Simulation summary

an orthorhombic (Pca2_1) ZrO2(001) ferroelectric capacitor with W(110) electrodes at zero bias (8 cation planes thick, bcc W strained to fit the film, abrupt single-domain model, polarization counted from cubic fluorite, with 1/2 O added and 1/2 H added for each outermost cation at its top interface, polarized away from the top interface) was studied in r²SCAN+rVV10 (remark: the same calculation in HSE06 missed its lab check), where its electron barrier (interface that the polarization points away from) equals 1.44 eV, its electron barrier (interface that the polarization points toward) equals 1.89 eV, its hole barrier (interface that the polarization points away from) equals 2.96 eV and its hole barrier (interface that the polarization points toward) equals 2.51 eV.

A vacancy–W defect pair (V(Hf)–W(Hf)) in monoclinic HfO2 (charge -3, spin 1/2, about C1 symmetry) was studied in r²SCAN on HSE06 geometries, where its net spin on all the Hf atoms equals 0.06 electrons, its net spin on all the O atoms equals 0.24 electrons and its net spin on all the W atoms equals 0.71 electrons.

Within r²SCAN+rVV10, a free-standing (100) film of 8 cation layers cut from rock salt (Fm-3m) AlN (2×2 cell, with 2 H2O taken up on each face per 32 Å² cell) (remark: not checked against measurements) is found to have an energy of the crystal that it was cut from relative to the bulk wurtzite (P63mc) phase of 289.1 meV per cation.

the aqueous cleavage of the Si-O bond of Si(OH)3-OSi(OH)F2 (a cluster model of SiO2) by HF2⁻ (3 further explicit waters, etchant at 1 mol/L, associative path) was studied in PBE0-D3(BJ)/SMD//B3LYP-D4 (remark: this method missed its lab check), where its log10 of the Eyring rate per bond in s⁻¹ (25 °C, 1 mol/L of etchant) equals 4.9.

Within r²SCAN+rVV10, one N2 molecule in non-crystalline TiO2 (at one cell's bottleneck, in a ring of 6 Ti and 6 O atoms, centred 1.52 Å from the nearest atom of the undisturbed glass, closest contact N to Ti 2.09 Å, at the transition state) (remark: a learned potential made the glass; bonds of the glass change; one of the path's saddles is unconfirmed, so the barrier may be too low; a lower path may be missing) is found to have a harmonic wavenumber of the guest with the glass held still (highest mode) of 2420 cm-1, a harmonic wavenumber of the guest with the glass held still (2nd highest mode) of 480 cm-1, a harmonic wavenumber of the guest with the glass held still (3rd highest mode) of 430 cm-1, a harmonic wavenumber of the guest with the glass held still (4th highest mode) of 390 cm-1 and a harmonic wavenumber of the guest with the glass held still (5th highest mode) of 270 cm-1.

Within RPBE, a single N adatom on Al(110) (remark: not checked against measurements) is found to have an adsorption energy from the free atom (negative if bound) of -5.862 eV.

Within GGA-PBEsol, the band of the symmetric C-H stretch of CH3 bonded to N (6 modes per cell) at the reacting site after the step Mg-O-H* + Hf(NMe2)4 → Mg-O-Hf(NMe2)3* + HNMe2 (earlier: MgCp2 binds at O-H and loses Cp as CpH, then H2O replaces the grafted group's Cp with OH, releasing CpH) on Q³ α-cristobalite SiO2(101) surface (4.9 SiOH nm⁻²) (1.6 nm² cell) (remark: the product may have lower forms) is found to have a mean length of the stretching bonds of 1.111 Å.

Within HSE06 ΔSCF, an Al atom (bonded to 3 O at 1.79 to 1.94 Å; 1.6 Å from the defect's centre; 4.1 Å into the amorphous Al2O3 from the interface) at an O vacancy (charge 0; 3.0 Å into the amorphous Al2O3 from the interface) in a stack of non-crystalline ZrO2 layer over a non-crystalline Al2O3 underlayer (remark: atoms' shifts narrowly missed their lab check; one small model of the interface; the frozen core made Al's shifts 12% off in test molecules) is found to have a core-level Al 2p binding-energy shift (relative to the same atom without the defect) of -1.17 eV.

Within PBEsol (partly with r²SCAN force constants) + T-matrix, an interstitial Li atom (Li(i)) in cubic BN (charge +1) (remark: not checked against measurements; the defect's scattering is probably a little low; a charged defect's resonance can depend on the cell's size) is found to have a lowest resonant phonon-scattering frequency (sharp or broad, from the scattering phase shifts) of 23 THz.

amorphous Ti42Si8N50 with one Ti atom replaced by V (mean over sites) was studied in r²SCAN (remark: not checked against measurements; a learned potential made the glass; sites were chosen for an easy hop of the host's atom), where its binding energy to a neighbouring Ti vacancy (positive if they attract) equals -0.02 eV.

the reaction CH4* → CH3* + H* on Al-terminated D023-ZrAl3(110) was studied in RPBE//rev-vdW-DF2 (remark: not checked against measurements), where its reaction energy (each species adsorbed separately) equals 0.30 eV.

Within rev-vdW-DF2//r²SCAN+rVV10, the etch reaction CuCl2(s) + SMe2(g) → CuCl2(SMe2)(g) of bulk crystalline CuCl2 [C2/m] (remark: only r2SCAN+rVV10 has a lab check's verdict) is found to have an overall reaction energy per atom removed of 0.39 eV.

A Ga atom (neighbours O at 1.83, 1.85, 1.87 and 1.87 Å; nearest metal Ga at 2.88 Å) in amorphous Ga-Zn oxide (Ga:Zn = 2:1) (defect-free, quenched sample 4) was studied in r²SCAN (remark: not checked against measurements; a learned potential made the glass), where its initial-state Ga 1s binding-energy shift (relative to its element's mean in the defect-free film) equals 0.33 eV.

Within HSE06 on r²SCAN geometries, substitutionally Sb-doped Zn2SnO4 (P4122) (6.25% of Zn sites, 1.5×10²¹ cm⁻³) (periodic array of neutral dopants, site beside 4 O, at the undoped r2SCAN lattice, site symmetry 2, no spin-orbit coupling) (remark: not checked against measurements) is found to have a mean energy of the Sb p level in the conduction band (above the valence band edge) of 6.11 eV, a bottom of the Sb p level in the conduction band (above the valence band edge) of 5.77 eV, a top of the Sb p level in the conduction band (above the valence band edge) of 6.58 eV, a filling of the Sb p level in the conduction band of 0.0 % and a share on Sb of the Sb p level in the conduction band of 38 %.

Within HSE06-D3(BJ)//r²SCAN+rVV10, the ligand transfer F* + Al(CH3)3 → CH3* + AlF(CH3)2, which hands CH3 to a top Zr atom (originally bonded to 6 F) on β-ZrF4(-111) surface (1.80 nm² cell) (remark: r2SCAN+rVV10 missed its lab check on barriers; a higher saddle may lie on the way; a lower path may exist; a more strongly bound state lies off this path) is found to have an overall barrier (largest rise from any state to a later one, desorption included) of 1.44 eV.

Within PBEsol on HSE06 geometries, Al on La's site next to Zr on La's site in hexagonal La2O3 [P-3m1] (charge 0, spin 1/2, about Cs symmetry, nucleus: La with 7 O at 2.37 to 2.78 Å, 6.43 Å from the atom with the most spin, mean of 2 alike) (remark: this charge is never the stable one) is found to have a net spin on the atom (in its Voronoi cell) of 0.003 electrons.

the cleavage of HCOOH* into HCOO* and H* on the (0001) face of ruthenium predosed with 1.3 chd per square nanometre (1.59 nm² cell, chd: 1,3-cyclohexadiene) was studied in harmonic transition-state theory on optB88-vdW//rev-vdW-DF2 (remark: the same calculation in rev-vdW-DF2 missed its lab check on clean surfaces' barriers; the search may have missed a lower arrangement of the layer; any barrier to entering the layer is left out), where its log10 of the reaction probability per collision from the gas (300 °C, if the layer doesn't block it) equals 0.0.

an SnS-type monolayer of PbGeTe2 (Ge and Te above, Pb and Te below) (relaxed from a polar start) was studied in r²SCAN+rVV10 (remark: not checked against measurements; another form is lower than the polar one), where its effective charge of a metal atom over its polar displacement equals 5.3 e.

the aqueous cleavage of the Si-N bond of Si(OH)3-NHSiH3 (a cluster model of silicon nitride) by OH⁻ (no further explicit waters, etchant at 1 mol/L, associative path) was studied in ωB97M-V/SMD//B3LYP-D4 (remark: this method missed its lab check; with so few waters the barrier may be far off; ωB97M-V's Si-N barriers are far below those from measured etch rates), where its Gibbs energy barrier at 25 °C (largest rise from the reactants or any minimum reached first) equals 70.1 kJ/mol, its log10 of the Eyring rate per bond in s⁻¹ (25 °C, 1 mol/L of etchant) equals 0.5 and its log10 of the second-order Eyring rate constant per bond in L mol⁻¹ s⁻¹ (25 °C, dilute limit) equals 9.4.

Within r²SCAN, one additional N atom incorporated in an amorphous TaC matrix (in one cell, at the highest saddle of the easiest endless path, with nearby atoms C 1.46, Ta 1.93, Ta 1.96, Ta 2.46 Å away) (remark: a learned potential made the glass) is found to have a Bader charge of N of -1.45 e, a rough partial volume of N of 9.0 Å³ and a largest displacement of a host atom (one of Ta) of 0.41 Å.

Within RPBE at r²SCAN's lattice, a Si–Cd defect pair (Si(Ga)–Cd(Ga)) in GaP (charge 0, Cs symmetry, local vibrational mode: the 3rd highest of 3) is found to have a harmonic wavenumber (64-site cell, one k-point) of 451 cm-1.

Within r²SCAN, an interstitial Na atom (Na(i)) in Ti2AlN [P63/mmc] (remark: not checked against measurements) is found to have a solution energy (against bulk Na) of 4.85 eV.

NaCl-type AlN with 16.7% In and 16.7% Y substitution on the cation sublattice (stress-free, one quasi-random Al32In8Y8N48 cell) was studied in GGA-PBEsol (remark: the same calculation in r2SCAN+rVV10 missed its lab check), where its energy relative to the wurtzite phase equals 303.3 meV per formula unit.

A C–As defect pair (C(Si)–As(Si)) in 4H-SiC (4H polytype, charge +1, on the Si site with 4 C at 1.88 to 1.89 Å, atom: Si with 4 C at 1.86 to 1.95 Å, 3.1 Å from the defect) was studied in r²SCAN, where its Bader charge of Si (ground state) equals 2.72 e and its change in the Bader charge of Si (from the perfect crystal) equals -0.02 e.